DFT results

Task: estimate the HSE06 on r²SCAN geometries result for 4H-SiC (P63mc) with Sb on 6.25% of the C sites (3.0×10²¹ cm⁻³) (periodic array of neutral dopants, site beside 4 Si (hexagonal), at the undoped r2SCAN lattice, site symmetry 3m, no spin-orbit coupling) (remark: not checked against measurements; another form is close in energy, and other methods may prefer it; the valence band edge is ill-defined).
Answer: computed mean energy of the lowest minority-spin impurity band in the gap (above the valence band edge) 0.24 eV, computed bottom of the lowest minority-spin impurity band in the gap (above the valence band edge) -0.22 eV, computed top of the lowest minority-spin impurity band in the gap (above the valence band edge) 1.81 eV, occupied fraction of the lowest minority-spin defect band inside the band gap 100 %, share on Sb of the lowest minority-spin impurity band in the gap 36 % and projection of the lowest minority-spin in-gap impurity band onto the atoms adjacent to Sb 17 %

Task: estimate the DFT-r2SCAN result for hexagonal SiC (4H, P6₃mc) containing 7.6×10²⁰ Ga atoms/cm³ in place of 1.56% of the C atoms (neutral impurity under periodic boundary conditions, hexagonal-layer site surrounded by 4 Si, site-symmetry group 3m, cell held at the undoped r2SCAN lattice, without spin-orbit coupling) (remark: not checked against measurements; another form is close in energy, and other methods may prefer it).
Answer: computed mean energy of the lowest minority-spin impurity band in the gap (above the valence band edge) 0.83 eV, computed bottom of the lowest minority-spin impurity band in the gap (above the valence band edge) 0.79 eV, computed top of the lowest minority-spin impurity band in the gap (above the valence band edge) 0.85 eV, occupied fraction of the lowest minority-spin defect band inside the band gap 100 %, share on Ga of the lowest minority-spin impurity band in the gap 30 % and projection of the lowest minority-spin in-gap impurity band onto the atoms adjacent to Ga 25 %

Q: What does LAK on r²SCAN geometries give for 4H-SiC (P63mc) with a substitutional Al concentration of 1.0×10²¹/cm³ (2.08% of C lattice sites) (neutral impurity under periodic boundary conditions, hexagonal-layer site surrounded by 4 Si, site-symmetry group 3m, cell held at the undoped r2SCAN lattice, without spin-orbit coupling) (remark: not checked against measurements; another form is close in energy, and other methods may prefer it; the valence band edge is ill-defined)?
A: The computed mean energy of the lowest minority-spin impurity band in the gap (above the valence band edge) is 0.93 eV, the computed bottom of the lowest minority-spin impurity band in the gap (above the valence band edge) is 0.91 eV, the computed top of the lowest minority-spin impurity band in the gap (above the valence band edge) is 0.95 eV, the occupied fraction of the lowest minority-spin defect band inside the band gap is 100 %, the share on Al of the lowest minority-spin impurity band in the gap is 20 % and the projection of the lowest minority-spin in-gap impurity band onto the atoms adjacent to Al is 31 %.

Q: What does DFT-r2SCAN give for 3C-SiC (F-43m) with Al on 6.25% of the C sites (3.0×10²¹ cm⁻³) (periodic array of neutral dopants, at the undoped r2SCAN lattice, no spin-orbit coupling) (remark: not checked against measurements; its carriers are neither clearly free nor bound; the valence band edge is ill-defined)?
A: The computed mean energy of the lowest minority-spin impurity band in the gap (above the valence band edge) is 0.97 eV, the computed bottom of the lowest minority-spin impurity band in the gap (above the valence band edge) is 0.77 eV, the computed top of the lowest minority-spin impurity band in the gap (above the valence band edge) is 1.48 eV, the occupied fraction of the lowest minority-spin defect band inside the band gap is 96 %, the share on Al of the lowest minority-spin impurity band in the gap is 21 % and the projection of the lowest minority-spin in-gap impurity band onto the atoms adjacent to Al is 33 %.

Task: estimate the LAK on r²SCAN geometries result for 4H-SiC (P63mc) with a substitutional Ga concentration of 1.3×10²¹/cm³ (2.78% of C lattice sites) (neutral impurity under periodic boundary conditions, hexagonal-layer site surrounded by 4 Si, site-symmetry group 3m, cell held at the undoped r2SCAN lattice, without spin-orbit coupling) (remark: not checked against measurements; another form is close in energy, and other methods may prefer it; the valence band edge is ill-defined).
Answer: computed mean energy of the lowest minority-spin impurity band in the gap (above the valence band edge) 0.72 eV, computed bottom of the lowest minority-spin impurity band in the gap (above the valence band edge) 0.63 eV, computed top of the lowest minority-spin impurity band in the gap (above the valence band edge) 0.81 eV, occupied fraction of the lowest minority-spin defect band inside the band gap 100 %, share on Ga of the lowest minority-spin impurity band in the gap 31 % and projection of the lowest minority-spin in-gap impurity band onto the atoms adjacent to Ga 27 %